First-principles data

formula & system & theory & remark & ¹⁷O quadrupolar coupling constant C_Q [MHz] \\
\hline
glassy InGaZnO4 & O atom (bonded to 2 In and 2 Ga; 2.99 Å from the defect) at an O vacancy holding two H (charge +2; as one H on metal and a hydroxyl; the missing O was bonded to 3 In and 1 Zn; nearest metals In at 2.0 Å, In at 2.3 Å, In at 2.4 Å, Zn at 2.4 Å and Zn at 3.0 Å) & HSE06 on r²SCAN geometries & such values missed their lab check; a learned potential made the glass; the sign means little, as η is near 1 & 2.20 \\